## NaCuO₂ (Cmcm, No. 63)
PBEsol, harmonic results
lowest optical phonon at Γ (negative if imaginary) by PBEsol: 102 cm⁻¹
highest phonon at Γ without the LO shift by PBEsol: 668 cm⁻¹
lowest phonon among the waves that double the cell (negative if imaginary) by PBEsol: 44 cm⁻¹
most imaginary phonon (negative, or 0 if there is none) by PBEsol: 0 cm⁻¹
top of the phonon spectrum by PBEsol: 723 cm⁻¹
mean phonon frequency by PBEsol: 328 cm⁻¹

## Na2AgCd2O2F3 (I4mm)
PBEsol, harmonic results
lowest optical phonon at Γ (negative if imaginary) by PBEsol: -21 cm⁻¹
highest phonon at Γ without the LO shift by PBEsol: 358 cm⁻¹
lowest phonon among the waves that double the cell (negative if imaginary) by PBEsol: -50 cm⁻¹
most imaginary phonon (negative, or 0 if there is none) by PBEsol: -50 cm⁻¹
top of the phonon spectrum by PBEsol: 442 cm⁻¹

## Tl₂AuTaSe₄ (C2, No. 5)
PBEsol, harmonic results
lowest optical phonon at Γ (negative if imaginary) by PBEsol: 16 cm⁻¹
highest phonon at Γ without the LO shift by PBEsol: 267 cm⁻¹
lowest phonon among the waves that double the cell (negative if imaginary) by PBEsol: -10 cm⁻¹
most imaginary phonon (negative, or 0 if there is none) by PBEsol: -10 cm⁻¹
top of the phonon spectrum by PBEsol: 273 cm⁻¹

## BaCd₂Sb₂ (P3̄m1, No. 164), element: Ba
PBEsol, harmonic results
lowest optical phonon at Γ (negative if imaginary) by PBEsol: 39 cm⁻¹
highest phonon at Γ without the LO shift by PBEsol: 139 cm⁻¹
lowest phonon among the waves that double the cell (negative if imaginary) by PBEsol: 14 cm⁻¹
most imaginary phonon (negative, or 0 if there is none) by PBEsol: 0 cm⁻¹
top of the phonon spectrum by PBEsol: 146 cm⁻¹
mean phonon frequency by PBEsol: 92 cm⁻¹

## TlRhSnBr₆ (R3, No. 146)
PBEsol, harmonic results
lowest optical phonon at Γ (negative if imaginary) by PBEsol: 16 cm⁻¹
highest phonon at Γ without the LO shift by PBEsol: 257 cm⁻¹
lowest phonon among the waves that double the cell (negative if imaginary) by PBEsol: 10 cm⁻¹
most imaginary phonon (negative, or 0 if there is none) by PBEsol: 0 cm⁻¹
top of the phonon spectrum by PBEsol: 260 cm⁻¹
mean phonon frequency by PBEsol: 108 cm⁻¹

## RbCdP (P6₃/mmc, No. 194), element: Rb
PBEsol, harmonic results
lowest optical phonon at Γ (negative if imaginary) by PBEsol: 44 cm⁻¹
highest phonon at Γ without the LO shift by PBEsol: 272 cm⁻¹
lowest phonon among the waves that double the cell (negative if imaginary) by PBEsol: 27 cm⁻¹
most imaginary phonon (negative, or 0 if there is none) by PBEsol: 0 cm⁻¹
top of the phonon spectrum by PBEsol: 322 cm⁻¹
mean phonon frequency by PBEsol: 128 cm⁻¹

## MgNi₂H₅ (Cmmm, No. 65)
PBEsol, harmonic results
lowest optical phonon at Γ (negative if imaginary) by PBEsol: 142 cm⁻¹
highest phonon at Γ without the LO shift by PBEsol: 1871 cm⁻¹
lowest phonon among the waves that double the cell (negative if imaginary) by PBEsol: 83 cm⁻¹
most imaginary phonon (negative, or 0 if there is none) by PBEsol: 0 cm⁻¹
top of the phonon spectrum by PBEsol: 1907 cm⁻¹
mean phonon frequency by PBEsol: 682 cm⁻¹

## LiBaSF (P4/nmm, No. 129)
PBEsol, harmonic results
lowest optical phonon at Γ (negative if imaginary) by PBEsol: 81 cm⁻¹
highest phonon at Γ without the LO shift by PBEsol: 438 cm⁻¹
lowest phonon among the waves that double the cell (negative if imaginary) by PBEsol: 42 cm⁻¹
most imaginary phonon (negative, or 0 if there is none) by PBEsol: 0 cm⁻¹
top of the phonon spectrum by PBEsol: 449 cm⁻¹
mean phonon frequency by PBEsol: 217 cm⁻¹

## BaPd3Pb2 (P6/mmm)
PBEsol, harmonic results
lowest optical phonon at Γ (negative if imaginary) by PBEsol: -40 cm⁻¹
highest phonon at Γ without the LO shift by PBEsol: 159 cm⁻¹
lowest phonon among the waves that double the cell (negative if imaginary) by PBEsol: -34 cm⁻¹
most imaginary phonon (negative, or 0 if there is none) by PBEsol: -40 cm⁻¹
top of the phonon spectrum by PBEsol: 178 cm⁻¹

## Li₃Ta₃Se₄S₂ (R3m, No. 160)
PBEsol, harmonic results
lowest optical phonon at Γ (negative if imaginary) by PBEsol: 35 cm⁻¹
highest phonon at Γ without the LO shift by PBEsol: 425 cm⁻¹
lowest phonon among the waves that double the cell (negative if imaginary) by PBEsol: 19 cm⁻¹
most imaginary phonon (negative, or 0 if there is none) by PBEsol: 0 cm⁻¹
top of the phonon spectrum by PBEsol: 432 cm⁻¹
mean phonon frequency by PBEsol: 218 cm⁻¹

## NbBeB (P6̄m2, No. 187)
PBEsol, harmonic results
lowest optical phonon at Γ (negative if imaginary) by PBEsol: 409 cm⁻¹
highest phonon at Γ without the LO shift by PBEsol: 830 cm⁻¹
lowest phonon among the waves that double the cell (negative if imaginary) by PBEsol: 200 cm⁻¹
most imaginary phonon (negative, or 0 if there is none) by PBEsol: 0 cm⁻¹
top of the phonon spectrum by PBEsol: 859 cm⁻¹
mean phonon frequency by PBEsol: 490 cm⁻¹

## Li₂GeAs (R3̄m, No. 166)
PBEsol, harmonic results
lowest optical phonon at Γ (negative if imaginary) by PBEsol: 15 cm⁻¹
highest phonon at Γ without the LO shift by PBEsol: 393 cm⁻¹
lowest phonon among the waves that double the cell (negative if imaginary) by PBEsol: -31 cm⁻¹
most imaginary phonon (negative, or 0 if there is none) by PBEsol: -31 cm⁻¹
top of the phonon spectrum by PBEsol: 425 cm⁻¹